Within r2SCAN, monoclinic Os2CuBa3O9 in #12 is found to have a minimum osmium–oxygen bond distance d_min of 1.90 Å, a minimum copper–oxygen bond distance d_min of 2.03 Å and a minimum barium–oxygen bond distance d_min of 2.75 Å.
TiWNi6 in P-6m2 was studied in r2SCAN, where its EFG tensor eigenvalue V_zz for Ti equals -1.60 ×10²¹ V/m², its asymmetry parameter of the electric field gradient at Ti equals 0.00, its absolute value of the nuclear quadrupole coupling constant of titanium equals 9.55 MHz, its highest zero-field quadrupole resonance frequency of the Ti nuclei equals 2.05 MHz, its EFG tensor eigenvalue V_zz for W equals -16.5 ×10²¹ V/m² and its asymmetry parameter of the electric field gradient at W equals 0.00.
monoclinic InBr2Cl in #8 was studied in r2SCAN+rVV10, where its hole effective mass along [100] equals 1.3 m_0, its effective mass of holes in the b direction equals 3.3 m_0 and its effective hole mass along the ab-plane normal equals 20 m_0.
Within HSE06, alpha-CdP2O6 is found to have a calculated VBM–CBM gap of 6.06 eV.
monoclinic Sn5Te7 in #12 was studied in r2SCAN+rVV10, where its total DOS at the Fermi energy calculated with SOC equals 0.36 per eV per atom.
cubic perovskite CoTlF3 was studied in r2SCAN+U, where its EFG tensor eigenvalue V_zz for F equals 8.81 ×10²¹ V/m² and its asymmetry parameter of the electric field gradient at F equals 0.16.
Within r2SCAN, orthorhombic BiYSiO5 in #61 is found to have an EFG tensor eigenvalue V_zz for Y of -4.07 ×10²¹ V/m², an asymmetry parameter of the electric field gradient at Y of 0.31, an EFG tensor eigenvalue V_zz for Bi of -52.8 ×10²¹ V/m², an asymmetry parameter of the electric field gradient at Bi of 0.21, an absolute value of the nuclear quadrupole coupling constant of bismuth of 538 MHz and a highest zero-field quadrupole resonance frequency of the Bi nuclei of 89.4 MHz.
cubic Cr in #223 was studied in r2SCAN, where its mean atoms-in-molecules (AIM) basin volume for Cr equals 11.5 Å3.
Within r2SCAN, Er6Co2Ga in Immm is found to have an E_f of -0.28 eV per atom.
Measurements on MgB2O4 (phase not stated) find a refractive index of 1.66 (at 589 nm, greatest principal value). monoclinic MgB2O4 in #15 was studied in r2SCAN shifted to the HSE06 gap, where its refractive index n (λ → ∞) equals 1.66, its high-frequency dielectric constant equals 2.77, its 589 nm refractive index equals 1.67, its birefringence in the long-wavelength limit equals 0.025, its birefringence (λ = 589 nm) equals 0.026 and its Abbe's number equals 110.
Within r2SCAN, MgRh2Al2 in P4/mbm is found to have a real permittivity ε′ at 633 nm of -3.9 and an imaginary part of the dielectric constant at a wavelength of 633 nm of 15.
LaZrNi10 in Pmmm was studied in r2SCAN, where its saturation magnetic polarisation J_s equals 0.24 T and its spin polarisation at the Fermi level equals -49 %.
Ca2PdPt4Sb3 in P-4m2 was studied in r2SCAN, where its absolute value of the nuclear quadrupole coupling constant of palladium equals 10.4 MHz and its highest zero-field quadrupole resonance frequency of the Pd nuclei equals 3.13 MHz.
orthorhombic Ca2SiS4 in #70 was studied in r2SCAN, where its bulk modulus B equals 51 GPa.
rhombohedral Pt3Y4 in #148 was studied in r2SCAN, where its partial DOS of Y 4d states at E_F per eV and Y atom equals 0.73 and its partial DOS of Pt 5d states at E_F per eV and Pt atom equals 0.11.
Within HSE06, orthorhombic VRbOF3 in #55 is found to have a calculated smallest direct gap of 4.38 eV.